Within HISS, C on N's site near the interface of Al2O3 on GaN(0001) (4.1 Å into the GaN from interface 1, the Ga face, (0001), of GaN against Al2O3) (remark: one site in one model; shallow levels aren't counted) is found to have an equilibrium trap charge state with the Fermi level at E$_v$ of GaN of 1 e and a stable charge state at the CBM of GaN of -1 e.
An O atom (bonded to 4 Zn at 1.95 to 2.08 Å) (the higher in coupling of 2 such) in amorphous Ga-Zn oxide (Ga:Zn = 1:5) (defect-free, quenched sample 4) was studied in HSE06 on r2SCAN geometries (remark: such values missed their lab check; a learned potential made the glass), where its nuclear quadrupole coupling constant C_Q of ¹⁷O equals 2.32 MHz.
the aqueous conversion of [Zr(C2H3O2)2(H2O)4]²⁺ (dodecahedral, singlet, ligand bound by 4 carboxyl O) to [Zr(C2H3O2)2(H2O)6]²⁺ (square antiprismatic, singlet, ligand bound by 2 carboxyl O) (balanced by liquid water; ligand, in any protonation state: acetate) was studied in ωB97M-V/SMD//B3LYP-D4 with 12 explicit outer waters and a learned potential's vibrations (remark: not checked against measurements; unsure by about 10 kJ/mol), where its standard Gibbs energy difference (products − reactants) at 25 °C equals 13.0 kJ mol⁻¹.
Calcium substituting for aluminum paired with oxygen substituting for nitrogen (Ca$_{Al}$–O$_{N}$) in aluminium nitride (AlN) (charge +1, spin 1/2, about C1 symmetry, nucleus: Ca with 4 N at 2.16 to 2.86 Å and 1 O at 2.20 Å, part of the defect, 2.22 Å from the atom with the most spin) was studied in DD-PBE0 on HSE06 geometries (remark: the isotropic part lacks core polarization), where its isotropic ⁴³Ca hyperfine coupling a equals -24.1 MHz and its anisotropic ⁴³Ca hyperfine constant b (A∥ = a + 2b) equals -7.28 MHz.
the reaction SiBr* + H* → HBr* + Si* on Si/Ti-terminated C54-TiSi2(131) (axes a < b < c) was studied in harmonic transition-state theory on RPBE//rev-vdW-DF2 (remark: a lower minimum lies just before the saddle; the saddle is mainly another motion than the bond's breaking), where its log10 of the forward rate constant in s⁻¹ at 200 °C, per site at unit coverages equals 11.2, its log10 of the forward rate constant in s⁻¹ at 300 °C, per site at unit coverages equals 11.6 and its log10 of the forward rate constant in s⁻¹ at 400 °C, per site at unit coverages equals 11.9.
the decomposition of HCOOH* to HCOO* + H* over Rh(211) in the presence of coadsorbed cyclopentadienyl (Cp) at 1.7 nm⁻² (in-plane cell area 1.78 nm²) was studied in rev-vdW-DF2 (remark: this method missed its lab check on clean surfaces' barriers; the search may have missed a lower arrangement of the layer; any barrier to entering the layer is left out), where its transition-state energy relative to the gas-phase reactant equals -0.71 eV.
a parallel bilayer of H-WTe2 on SnS2 sliding from AbC AbA to AbC BcB stacking (registry given bottom first, anions in caps, strained to a shared lattice constant a) was studied in optB86b-vdW (remark: not checked against measurements; rough, as the gap is nearly or fully closed), where its change in electrostatic potential difference across the slab (vacuum above minus vacuum below) equals 47.6 mV and its 2D ferroelectric polarization (half the magnitude of the out-of-plane dipole change per area on switching) equals 0.211 pC/m.
Within transition-state theory on r2SCAN+rVV10, the reaction O-Hf(NEt2)3* + H → O-Hf(NEt2)2* + HNEt2 (ligand's removal by a hydrogen atom; following O-H* + Hf(NEt2)4 → O-Hf(NEt2)3* + HNEt2; the grafted Hf is bonded to one O and one OH of the surface) on α-cristobalite SiO$_2$(101) with 4.9 single Si-OH groups per nm² (A = 1.63 nm² per surface cell) (remark: not checked against measurements; a lower path may exist) is found to have a lg(r/s⁻¹) per free surface site, gas → TS, 1 Torr, 100 °C of 1.1, a lg(r/s⁻¹) per free surface site, gas → TS, 1 Torr, 200 °C of 1.9, a lg(r/s⁻¹) per free surface site, gas → TS, 1 Torr, 300 °C of 2.5, a lg(r/s⁻¹) per free surface site, gas → TS, 1 Torr, 400 °C of 2.9 and a log10 k (s⁻¹) for barrier crossing from the initial state of the path, 100 °C of 5.7.
the oxidation by H$_2$O$_2$(aq) combined with F⁻ of the germanium-silicon bond in the Ge(OH)$_3$-SiH$_3$ cluster used to model SiGe (3 additional explicit water molecules, 1 M preassociated etchant, stepwise oxidation) was studied in r2SCAN-D4/SMD//B3LYP-D4 (remark: this method missed its lab check; B3LYP-D4 and ωB97M-V disagree, so the saddle may be misplaced; ωB97M-V's barriers for Ge and SiGe are far above those from measured etch rates), where its Gibbs energy of activation at 25 °C taken as the largest increase from the reactants or any preceding minimum equals 51.8 kJ mol⁻¹ and its log10(k$_{Eyring}$/s⁻¹) per bond at 25 °C with 1 mol/L pre-associated etchant equals 3.7.
Within PBEsol on r2SCAN+rVV10 geometries, a ferroelectric Pca2_1 Hf$_{0.5}$Zr$_{0.5}$O$_2$(111) film sandwiched between Ru(0001) electrodes under short-circuit conditions (6 cation planes thick, ordered alloy, hcp Ru strained to fit the film, abrupt single-domain model, polarization counted from cubic fluorite, with Sn in place of all the outermost cations at its top interface, polarized toward the top interface) (remark: not checked against measurements) is found to have an out-of-plane electric field E$_{film}$ (negative if opposed to the polarization P) of 2.2 MV/cm.
An O atom (bonded to 4 In; 2.77 Å from the defect) (the lower in coupling of 2 such) at an O vacancy holding two H (charge +2; as one H on metal and a hydroxyl; the missing O was bonded to 3 In and 1 Ga; nearest metals In at 2.1 Å, Ga at 2.2 Å, In at 2.2 Å, In at 2.5 Å and In at 3.4 Å) in indium gallium oxide (amorphous, 3 In per 1 Ga) was studied in HSE06 on r2SCAN geometries (remark: such values missed their lab check; a learned potential made the glass), where its nuclear quadrupole coupling constant C_Q of ¹⁷O equals -1.91 MHz.
an extra Co atom in amorphous Al2SiO5 (charge -1, mean over cells' lowest sites) was studied in DFT (r2SCAN) (remark: this method missed its lab check; a learned potential made the glass), where its nearest-neighbour distance from Co equals 2.09 Å.
An O atom (bonded to 3 In and 1 Ga; 3.70 Å from the defect) at an O vacancy (charge 0; the missing O was bonded to 3 In and 1 Ga; nearest metals In at 1.6 Å, In at 2.0 Å, Ga at 2.4 Å, In at 2.4 Å and In at 3.7 Å) in indium gallium oxide (amorphous, 1 In per 1 Ga) was studied in DFT (r2SCAN) (remark: such values missed their lab check; a learned potential made the glass; the sign means little, as η is near 1), where its nuclear quadrupole coupling constant C_Q of ¹⁷O equals 2.26 MHz and its quadrupolar asymmetry equals 0.90.
An ordered monolayer of C6H6O (R-OH → RO* + H*, R = phenyl, H* on a surface anion) on bare rutile TiO$_2$(110) (grafting density 3.49 molecules/nm², 2 per simulation cell) was studied in BEEF-vdW on rev-vdW-DF2 geometries (remark: this kind of calculation missed its lab check; sensitive to the slab's thickness; such changes were mostly too negative), where its change in work function after coating, taken as the vacuum-level step with band bending neglected equals -0.98 eV.
interstitial O near the interface of amorphous Al2O3 on bixbyite In2O3(001) (0.0 Å into the amorphous Al2O3 from interface 2, bonded to 2 Al + 1 O at charge +2, bonded to 4 In at charge -2, Fermi level at the VBM of bixbyite In2O3, against O2 molecules) was studied in HISS (remark: one site in one model; its depth differs with its charge; not checked against measurements), where its E^f (q = -1) equals 4.88 eV.
the gas-phase dissociation Se(OH)(OtBu) → Se(OH) + OtBu was studied in r2SCAN-D4//ωB97X-D3(BJ) (remark: not checked against measurements), where its 0 K bond dissociation energy equals 2.37 eV.
a non-defective Hf-O bond near the HfO$_2$-on-Si(001) interface (1.7 Å into the amorphous HfO2 from interface 1, the upper (001) face of Si against HfO2, total charge 0, reaction: among the atoms of Hf-O + H2O, a step that breaks Si-O, Hf-O and O-H and forms Si-O, Si-O and O-H) was studied in RPBE (remark: one path at one site in one model; a more direct path may be much lower; more than one step, with one saddle converged; not checked against measurements), where its forward energy barrier equals 1.48 eV and its barrier height for the reverse reaction equals 0.14 eV.
Within DFT (r2SCAN), La on Zr's site next to a vacancy of O in ZrSiO4 (space group I41/amd) (in its lowest form at each charge) (remark: the supercell may bias an open shell's anisotropy; not checked against measurements) is found to have a lowest of the three principal elastic dipole components, charge -2, Fermi level pinned to the VBM (positive = lattice dilation) of 14.6 eV, a second-largest principal value of the elastic dipole tensor P$_{ij}$ at q = -2 with the Fermi level at the valence band edge (positive sign for expansion) of 22.3 eV and a largest eigenvalue of the defect force-dipole tensor at charge -2, with the Fermi level at the valence band edge (positive when the defect expands the lattice) of 28.6 eV.
Within RPBE + harmonic transition-state theory on rescaled r2SCAN geometries and vibrations, an extra Br atom in amorphous WSi2 (mean over cells, no tunneling) (remark: not checked against measurements; a site's energy may be too low, if the glass itself settled; a most stable site has a host atom moved to another place, and a lower one may have been missed; mostly host atoms move at a saddle, so the prefactor is poor; leaves out a cell with no converged saddle; for H in metallic glasses such barriers are mostly above the measured ones; a learned potential made the glass; may be off by several orders of magnitude) is found to have a diffusion coefficient at 25 °C as log₁₀(D/(m²/s)) of -68.4, a diffusion coefficient at 100 °C as log₁₀(D/(m²/s)) of -56.1 and a diffusion coefficient at 400 °C as log₁₀(D/(m²/s)) of -34.2.
Gallium substituting for magnesium paired with sodium substituting for magnesium (Ga$_{Mg}$–Na$_{Mg}$) in magnesium monoxide (MgO) (charge -1, spin 1/2, about C2v symmetry, nucleus: Mg with 6 O at 2.05 to 2.11 Å, 4.24 Å from the atom with the most spin, mean of 2 alike) was studied in r2SCAN on HSE06 geometries (remark: this charge is never the stable one; the isotropic part lacks core polarization), where its ²⁵Mg Fermi contact term a$_{iso}$ equals -7.23 MHz and its anisotropic ²⁵Mg hyperfine coupling constant b (A∥ = a + 2b) equals -0.33 MHz.
An O atom (bonded to 1 Ga and 3 Zn; 3.12 Å from the defect) at interstitial H (charge +1; as a hydroxyl; nearest metals Zn at 2.4 Å, Zn at 2.4 Å, Zn at 2.4 Å, Zn at 2.7 Å and Ga at 2.7 Å) in gallium zinc oxide (amorphous, 1 Ga per 1 Zn) was studied in LAK on r2SCAN geometries (remark: such values missed their lab check; a learned potential made the glass), where its nuclear quadrupole coupling constant C_Q of ¹⁷O equals -3.15 MHz.
Within DD-r2SCAN, Au on Zr's site in monoclinic ZrO2 (space group P21/c) (net spin 1 μB at charge -2 and 0 μB at charge -3, in a metastable form at charge -3) (remark: such values missed their lab check) is found to have a vertical emission energy for radiative electron capture at charge state -2 of 0.58 eV and a Franck-Condon photoionization energy for electron release from charge -3 of 3.46 eV.
Zn on Ga's site next to a vacancy of P in zinc-blende GaP (space group F-43m) (charge +1, spin 1/2, about C3v symmetry, nucleus: P with 4 Ga at 2.36 Å, 5.79 Å from the atom with the most spin, mean of 6 alike) was studied in r2SCAN on HSE06 geometries (remark: this charge is never the stable one), where its atomic spin population (Voronoi partitioning) equals 0.005 electrons.
CO adsorbed on bare ZrN(100) (coverage 0.73 per nm², intact) was studied in r2SCAN+rVV10 (remark: the program warned about an electronic state), where its length of the shortest adsorbate-to-surface C-Zr bond equals 2.24 Å, its length of the shortest adsorbate-to-surface O-Zr bond equals 2.40 Å and its largest Δr(C–O) upon adsorption equals 0.078 Å.